- Co3FeN in No. 221: PBEsol isotropic aggregate V_P 7.108 km s⁻¹, v_t (polycrystal) 3.844 km s⁻¹, θ_D from the mean sound velocity 592.7 K
- C15 Fe2La in No. 227: SevenNet-l3i5 (machine-learned potential) isotropic aggregate V_P 3.918 km s⁻¹, v_t (polycrystal) 1.427 km s⁻¹, θ_D from the mean sound velocity 186.5 K
- HgMn5 in No. 65: PBEsol isotropic aggregate V_P 5.436 km s⁻¹, v_t (polycrystal) 3.037 km s⁻¹, θ_D from the mean sound velocity 435.7 K
- TaZnAl2 in I-4m2: HSE12s isotropic aggregate V_P 5.678 km s⁻¹, v_t (polycrystal) 3.402 km s⁻¹, θ_D from the mean sound velocity 447.9 K